DFT results

Compound & Symmetry & Case & Method & Remark & Result \\
\hline
monoclinic HfO2 & P21/c, no. 14 & Si–Sc complex (Si_Hf–Sc_Hf), charge -2, spin 1/2, about C1 symmetry, nucleus: O with 1 Si at 1.66 Å, 1 Hf at 2.07 Å and 1 Sc at 2.19 Å, 1.66 Å from the atom with the most spin & HSE06 & - & principal ¹⁷O hyperfine value (smallest in size) -40.6 MHz; principal ¹⁷O hyperfine value (middle in size) -41.5 MHz; principal ¹⁷O hyperfine value (largest in size) -69.1 MHz; core-polarization part of the isotropic ¹⁷O hyperfine coupling 6.65 MHz \\
the aqueous cleavage of the Si-O bond of Si(OSiH3)3-OSiH3 (a cluster model of SiO2) by HF with HCl & - & 3 further explicit waters, etchant at 1 mol/L, its parts already together, associative path & PBE0-D3(BJ)/SMD//B3LYP-D4 & this method missed its lab check & Gibbs energy barrier at 25 °C (largest rise from the reactants or any minimum reached first) 77.6 kJ/mol; log10 of the Eyring rate per bond in s⁻¹ (25 °C, 1 mol/L of preassociated etchant) -0.8 \\
otherwise clean Si(001)-2×1, with its top layer of Ge & - & reaction BCl* → B* + Cl* (decomposition of an adsorbed fragment; the group's Cl moves to a surface Ge atom that is two bonds from its site) bridging the two atoms of one dimer (Ge and Ge), 2.36 nm² cell & transition-state theory on HSE06-D3(BJ)//r2SCAN+rVV10 & r2SCAN+rVV10 missed its lab check on barriers; a state with two lone dangling bonds may have a lower, spin-polarized form; the reference surface isn't in its lowest form & log10 of the rate constant of crossing the barrier in s⁻¹ (400 °C) 0.8; log10 of the rate constant of crossing the barrier in s⁻¹ (600 °C) 3.4; log10 of the rate constant of crossing the barrier in s⁻¹ (800 °C) 5.0; log10 of the rate constant of crossing the barrier in s⁻¹ (1000 °C) 6.1 \\
α-cristobalite SiO2(101) with 4.9 single silanols per nm² & - & reaction O-AlMe(OiPr)* + OH → O-Al(OiPr)(CH2)* + H2O (hydrogen abstraction by a radical; following O-H* + AlMe2(OiPr) → O-AlMe(OiPr)* + CH4; the grafted Al is bonded to one O and one OH of the surface), 1.63 nm² cell & RPBE//r2SCAN+rVV10 & not checked against measurements & reaction energy (from the separated reactants to the separated products) -0.82 eV; reaction energy (from the separated reactants to the adsorbed products, before desorption) -1.30 eV; desorption energy of the gaseous product 0.47 eV \\